Simulation summary

When GeMn2Ta in I4/mmm is calculated with r2SCAN, the n(Mn 3d) per atom summed over filled states is 5.6, the centroid of the occupied Mn 3d PDOS (E_F = 0) is -2.92 eV, the n(Ta 5d) per atom summed over filled states is 4.4, the centroid of the occupied Ta 5d PDOS (E_F = 0) is -2.47 eV, the n(Ge 4s) per atom summed over filled states is 1.4 and the centroid of the occupied Ge 4s PDOS (E_F = 0) is -9.77 eV.